- monoclinic copper mercury oxide (CuHgO₂) in P2₁/c, no. 14: r2SCAN+U magnetic moment 0.00 Bohr magnetons per atom
- rhombohedral TiNb₃V₇Mo intermetallic in R3m, no. 160: r²SCAN calculated density 7.08 g cm⁻³, energy relative to competing phases 20 meV atom⁻¹, energy of cohesion 5.22 eV atom⁻¹, DOS(EF) 1.54 per eV per atom
- MgSe in P63/mmc, (10-10) surface: r2SCAN+rVV10 surface energy 0.70 J/m²
- rhombohedral gallium aluminum oxide (Ga₃AlO₆) in R3̄, no. 148: r²SCAN calculated density 5.90 g cm⁻³, energy relative to competing phases 21 meV atom⁻¹, energy of cohesion 5.29 eV atom⁻¹
- cubic TiMoRe₂ intermetallic in Fm3̄m, no. 225: r²SCAN shear modulus 147 GPa, E 377 GPa
- monoclinic terbium iridium selenide (Tb₆IrSe₅) in C2/m, no. 12: r²SCAN calculated density 8.61 g cm⁻³, DOS(EF) 0.57 per eV per atom
- rhombohedral MgMn(CN₂)₂ in R3̄m, no. 166, temperature: 300: Boltzmann equation in r2SCAN r2SCAN BTE mode-averaged phonon linewidth normalized by frequency at 300 K 1.80 %, fraction of the phonon thermal conductivity carried by interband tunneling at 300 K (r2SCAN BTE) 5.00 %
- Mg3TiSn2N6 in Pmc21: r2SCAN with the gap of HSE06, with independent particles film extinction coefficient at 193 nm 1.39, film n at 193 nm 2.34
- monoclinic BeSiB₂S₆ in C2, no. 5: r2SCAN+rVV10 magnetic moment 0.00 Bohr magnetons per atom
- monoclinic Se₆O₁₁F₂ in C2, no. 5: r2SCAN+D4 magnetic moment 0.00 Bohr magnetons per atom
- Sr6TeO6F6 in R-3: r²SCAN ΔHf -3.31 eV atom⁻¹
- tetragonal copper aluminum tin sulfide (Cu₁₃Al₂SnS₁₆) in I4̄2m, no. 121: r²SCAN ΔHf -0.49 eV atom⁻¹
- cubic KBaHfWO₆ in F4̄3m, no. 216: r2SCAN+rVV10 average volume per atom 13.3 Å³ per atom
- LaYNi4As4 in P4/mmm: r²SCAN shear modulus 49 GPa, E 127 GPa
- orthorhombic Ta₂MoCN₂ in Amm2, no. 38: r²SCAN r2SCAN square-wire resistivity ρ (w = 8 nm, T = 300 K) 61.5 μΩ-cm
- cubic BaSrSn intermetallic in F4̄3m, no. 216: r²SCAN calculated density 4.09 g cm⁻³, energy relative to competing phases 68 meV atom⁻¹, energy of cohesion 3.09 eV atom⁻¹